Simulation summary

| Crystal | Symmetry | Case | Method | Remark | Surface energy [J/m2] | experimental value |
|---|---|---|---|---|---|---|
| WRu3 | #194 | (0001) face, 8.6 Å film | rVV10 | doubtful: it includes the strain energy of another functional's geometry | 2.72 | - |
| TiGe | #194 | (0001) face, 7.6 Å film | LDA | - | 1.52 | - |
| 4H-silver | #194 | (0001) face, 16.3 Å film | PBE | - | 0.74 | Ag (Fm-3m): mean surface energy 1.1 J/m² (solid-vapour, at the melting point) |
| Ni3Sn | #59 | (100) face, 4.3 Å film | PBE | - | 1.32 | - |
| rock-salt potassium hydride | - | (110) face, 7.9 Å film | rev-vdW-DF2 | doubtful: it includes the strain energy of another functional's geometry | 0.38 | - |
| Cu6Zn | #166 | (11-20) face, 6.4 Å film | PET-MAD-S 1.6 (machine-learned potential) | - | 1.74 | - |
| Pb2SnSeTe2 | #164 | (10-10) face, 3.9 Å film | r²SCAN+rVV10 | - | 0.63 | - |
| rutile germanium dioxide | #136 | (100) face, 8.8 Å film | MACE-MPA-0 (machine-learned potential) | - | 0.90 | - |
| CoCu2 | #12 | (110) face, 4.7 Å film | PBEsol | - | 2.29 | - |
| wurtzite BeO | P63mc | (10-10) surface, 4.7 Å film | PBEsol | - | 1.20 | - |
| PtPdSi2 | P21/m | (010) surface, 7.1 Å film | r²SCAN | doubtful: it includes the strain energy of another functional's geometry | 1.57 | - |
| TaVRu2 | #123 | (110) face, 4.1 Å film | LDA | doubtful: it includes the strain energy of another functional's geometry | 3.02 | - |